First-principles data

Formula  Symmetry  System  Theory  Remark  Result
A-La2O3  -  nitrogen–hydrogen complex (N_O–H_i), most stable geometry for each charge state  r2SCAN meta-GGA  the pair may not be bound; not checked against measurements  lowest eigenvalue of the elastic dipole tensor in charge state -2, with the Fermi level at the VBM (positive for lattice expansion) 2.7 eV; intermediate principal value of the elastic dipole tensor (positive = expansive) for charge state -2, Fermi level at the VBM 9.6 eV; maximum principal elastic dipole, charge -2, E_F − E_VBM = 0 (positive for expansion) 9.6 eV
Si  -  indium–copper complex (In_Si–Cu_i), most stable geometry for each charge state  HSE06 hybrid DFT  -  lowest eigenvalue of the elastic dipole tensor in charge state 0 (positive for lattice expansion) 10.1 eV; intermediate eigenvalue of the elastic dipole tensor in charge state 0 (positive for lattice expansion) 10.7 eV; elastic dipole tensor, max. principal value (q = 0, > 0 for expansion) 11.0 eV
BN  F-43m  interstitial H, in the lowest form on its migration path  r2SCAN meta-GGA  not checked against measurements  lowest eigenvalue of the elastic dipole tensor in charge state -1, with the Fermi level at the VBM (positive for lattice expansion) 10.2 eV; intermediate principal value of the elastic dipole tensor (positive = expansive) for charge state -1, Fermi level at the VBM 10.2 eV; maximum principal elastic dipole, charge -1, E_F − E_VBM = 0 (positive for expansion) 13.5 eV
sinoite (Si2N2O)  -  copper at an interstitial site (Cu_i), in the lowest-energy configuration along its migration path  DD-r2SCAN  not checked against measurements  lowest eigenvalue of the elastic dipole tensor in charge state +1, with the Fermi level at the VBM (positive for lattice expansion) -7.4 eV; intermediate principal value of the elastic dipole tensor (positive = expansive) for charge state +1, Fermi level at the VBM -6.9 eV; maximum principal elastic dipole, charge +1, E_F − E_VBM = 0 (positive for expansion) -5.1 eV
β-Si3N4  P63/m  Tc on Si's site, in its lowest form at each charge  HSE06 hybrid DFT  the supercell may bias an open shell's anisotropy; not checked against measurements  lowest eigenvalue of the elastic dipole tensor in charge state +1, with the Fermi level at the VBM (positive for lattice expansion) 5.4 eV; intermediate principal value of the elastic dipole tensor (positive = expansive) for charge state +1, Fermi level at the VBM 13.0 eV; maximum principal elastic dipole, charge +1, E_F − E_VBM = 0 (positive for expansion) 13.6 eV
tetragonal ZrSiO4  I41/amd  hydrogen–hydrogen complex (H_i–H_i), most stable geometry for each charge state  HSE06 hybrid DFT  not checked against measurements  lowest eigenvalue of the elastic dipole tensor in charge state 0 (positive for lattice expansion) 1.0 eV; intermediate eigenvalue of the elastic dipole tensor in charge state 0 (positive for lattice expansion) 3.1 eV; elastic dipole tensor, max. principal value (q = 0, > 0 for expansion) 9.1 eV
baddeleyite-type HfO2  -  copper substituting for hafnium (CuHf), most stable geometry for each charge state  DD-r2SCAN  not checked against measurements  lowest eigenvalue of the elastic dipole tensor in charge state -3, with the Fermi level at the VBM (positive for lattice expansion) 6.5 eV; intermediate principal value of the elastic dipole tensor (positive = expansive) for charge state -3, Fermi level at the VBM 7.5 eV; maximum principal elastic dipole, charge -3, E_F − E_VBM = 0 (positive for expansion) 19.7 eV
monoclinic ZnGaInO4  P2/m  bromine at an interstitial site (Br_i), ordered cation arrangement, most stable configuration along its hopping path  HSE06 hybrid DFT  a rival form or path lies close; not checked against measurements  lowest eigenvalue of the elastic dipole tensor in charge state +1, with the Fermi level at the VBM (positive for lattice expansion) 20.2 eV; intermediate principal value of the elastic dipole tensor (positive = expansive) for charge state +1, Fermi level at the VBM 30.2 eV; maximum principal elastic dipole, charge +1, E_F − E_VBM = 0 (positive for expansion) 37.7 eV
monoclinic ZrO2  -  magnesium–hydrogen complex (Mg_Zr–H_i), most stable geometry for each charge state  HSE06 hybrid DFT  the pair may not be bound; not checked against measurements  lowest eigenvalue of the elastic dipole tensor in charge state -3, with the Fermi level at the VBM (positive for lattice expansion) -2.9 eV; intermediate principal value of the elastic dipole tensor (positive = expansive) for charge state -3, Fermi level at the VBM 1.8 eV; maximum principal elastic dipole, charge -3, E_F − E_VBM = 0 (positive for expansion) 15.3 eV
θ-Al2O3  -  fluorine at an interstitial site (F_i), in the lowest-energy configuration along its migration path  DFT (PBEsol)  not checked against measurements  lowest eigenvalue of the elastic dipole tensor in charge state -1, with the Fermi level at the VBM (positive for lattice expansion) 8.0 eV; intermediate principal value of the elastic dipole tensor (positive = expansive) for charge state -1, Fermi level at the VBM 11.0 eV; maximum principal elastic dipole, charge -1, E_F − E_VBM = 0 (positive for expansion) 16.4 eV
AlN  -  zirconium–hydrogen complex (Zr_Al–H_i), most stable geometry for each charge state  r2SCAN meta-GGA  the pair may not be bound; not checked against measurements  lowest eigenvalue of the elastic dipole tensor in charge state +2, with the Fermi level at the VBM (positive for lattice expansion) 9.6 eV; intermediate principal value of the elastic dipole tensor (positive = expansive) for charge state +2, Fermi level at the VBM 10.0 eV; maximum principal elastic dipole, charge +2, E_F − E_VBM = 0 (positive for expansion) 22.4 eV
cubic In2O3  -  carbon–vacancy complex (CO–VO), most stable geometry for each charge state  DD-r2SCAN  not checked against measurements  lowest eigenvalue of the elastic dipole tensor in charge state 0 (positive for lattice expansion) 6.3 eV; intermediate eigenvalue of the elastic dipole tensor in charge state 0 (positive for lattice expansion) 10.7 eV; elastic dipole tensor, max. principal value (q = 0, > 0 for expansion) 12.7 eV
β-Ga2O3  C2/m  In on Ga's site, in its lowest form at each charge  DD-r2SCAN  not checked against measurements  lowest eigenvalue of the elastic dipole tensor in charge state 0 (positive for lattice expansion) 8.9 eV; intermediate eigenvalue of the elastic dipole tensor in charge state 0 (positive for lattice expansion) 10.5 eV; elastic dipole tensor, max. principal value (q = 0, > 0 for expansion) 12.0 eV
GaN  -  titanium substituting for gallium (TiGa), most stable geometry for each charge state  DD-r2SCAN  not checked against measurements  lowest eigenvalue of the elastic dipole tensor in charge state 0 (positive for lattice expansion) 2.8 eV; intermediate eigenvalue of the elastic dipole tensor in charge state 0 (positive for lattice expansion) 4.7 eV; elastic dipole tensor, max. principal value (q = 0, > 0 for expansion) 6.6 eV
4H-SiC  P63mc  B on C's site next to a vacancy of C, in the lowest form on its migration path  DFT (PBEsol)  a rival form or path lies close; not checked against measurements  lowest eigenvalue of the elastic dipole tensor in charge state +1, with the Fermi level at the VBM (positive for lattice expansion) 3.7 eV; intermediate principal value of the elastic dipole tensor (positive = expansive) for charge state +1, Fermi level at the VBM 4.4 eV; maximum principal elastic dipole, charge +1, E_F − E_VBM = 0 (positive for expansion) 8.0 eV
monoclinic ZrHfO4  Pc  aluminum–carbon complex (AlZr–CO), ordered phase of the alloy, minimum-energy defect configuration at each q  HSE06 hybrid DFT  not checked against measurements  lowest eigenvalue of the elastic dipole tensor in charge state +3, with the Fermi level at the VBM (positive for lattice expansion) 0.9 eV; intermediate principal value of the elastic dipole tensor (positive = expansive) for charge state +3, Fermi level at the VBM 6.0 eV; maximum principal elastic dipole, charge +3, E_F − E_VBM = 0 (positive for expansion) 9.7 eV
zinc-blende SiGe  F-43m  interstitial Br, an ordered alloy, in the lowest form on its migration path  HSE06 hybrid DFT  a rival form or path lies close; not checked against measurements  lowest eigenvalue of the elastic dipole tensor in charge state +1, with the Fermi level at the VBM (positive for lattice expansion) 6.0 eV; intermediate principal value of the elastic dipole tensor (positive = expansive) for charge state +1, Fermi level at the VBM 8.1 eV; maximum principal elastic dipole, charge +1, E_F − E_VBM = 0 (positive for expansion) 30.1 eV
anatase TiO2  I41/amd  Al on Ti's site, in its lowest form at each charge  r2SCAN meta-GGA  not checked against measurements  lowest eigenvalue of the elastic dipole tensor in charge state -1, with the Fermi level at the VBM (positive for lattice expansion) -5.7 eV; intermediate principal value of the elastic dipole tensor (positive = expansive) for charge state -1, Fermi level at the VBM -3.5 eV; maximum principal elastic dipole, charge -1, E_F − E_VBM = 0 (positive for expansion) -3.5 eV
FeSi-type CoSi  -  aluminum substituting for silicon (AlSi)  DFT (PBEsol)  not checked against measurements  algebraically smallest eigenvalue of P_ij, the elastic dipole tensor (positive if the crystal expands) 2.4 eV; P_2, elastic dipole tensor eigenvalue with P_1 ≤ P_2 ≤ P_3 (positive for expansion) 2.4 eV; largest eigenvalue of the defect force-dipole tensor (positive when the defect expands the lattice) 5.1 eV
zinc-blende GaAs  F-43m  B on Ga's site next to interstitial H, in its lowest form at each charge  DD-r2SCAN  -  lowest eigenvalue of the elastic dipole tensor in charge state +1, with the Fermi level at the VBM (positive for lattice expansion) -5.6 eV; intermediate principal value of the elastic dipole tensor (positive = expansive) for charge state +1, Fermi level at the VBM -5.5 eV; maximum principal elastic dipole, charge +1, E_F − E_VBM = 0 (positive for expansion) -0.6 eV
rutile SnO2  P42/mnm  W on Sn's site, in its lowest form at each charge  r2SCAN meta-GGA  the supercell may bias an open shell's anisotropy; not checked against measurements  lowest eigenvalue of the elastic dipole tensor in charge state +1, with the Fermi level at the VBM (positive for lattice expansion) -6.2 eV; intermediate principal value of the elastic dipole tensor (positive = expansive) for charge state +1, Fermi level at the VBM -4.6 eV; maximum principal elastic dipole, charge +1, E_F − E_VBM = 0 (positive for expansion) -2.1 eV
Au  -  germanium-vacancy complex (GeAu–VAu), in the lowest-energy configuration along its migration path  RPBE  a rival form or path lies close; the same calculation in PBEsol missed its lab check  algebraically smallest eigenvalue of P_ij, the elastic dipole tensor (positive if the crystal expands) -5.2 eV; P_2, elastic dipole tensor eigenvalue with P_1 ≤ P_2 ≤ P_3 (positive for expansion) -5.1 eV; largest eigenvalue of the defect force-dipole tensor (positive when the defect expands the lattice) -4.4 eV
rhombohedral perovskite AlLaO3  -  chlorine at an interstitial site (Cl_i), in the lowest-energy configuration along its migration path  DFT (PBEsol)  rough, as the host's stress is far from linear; a rival form or path lies close; depends on the cell's size; not checked against measurements  lowest eigenvalue of the elastic dipole tensor in charge state +1, with the Fermi level at the VBM (positive for lattice expansion) 19.8 eV; intermediate principal value of the elastic dipole tensor (positive = expansive) for charge state +1, Fermi level at the VBM 30.6 eV; maximum principal elastic dipole, charge +1, E_F − E_VBM = 0 (positive for expansion) 47.2 eV
α-MoSi2  I4/mmm  vanadium substituting for molybdenum  DFT (PBEsol)  not checked against measurements  algebraically smallest eigenvalue of P_ij, the elastic dipole tensor (positive if the crystal expands) -4.3 eV; P_2, elastic dipole tensor eigenvalue with P_1 ≤ P_2 ≤ P_3 (positive for expansion) -4.3 eV; largest eigenvalue of the defect force-dipole tensor (positive when the defect expands the lattice) -1.0 eV